- Tl2CaGeS4 in I-42m: SCAN+rVV10 theoretical band gap 1.19 eV
- SrBiBO₄ in No. 12, same cell size and shape as BaBiBO₄: M05-2X theoretical smallest direct gap 7.493 eV
- BaCa2I2Br4 in C2: DFT-PBEsol transverse speed of sound in a polycrystal 1.205 km/s, elastic Debye temperature 120.4 K
- In₄Sn₂SeS in No. 82: hybrid DFT (HSE06) volume 31.9 Å³ per atom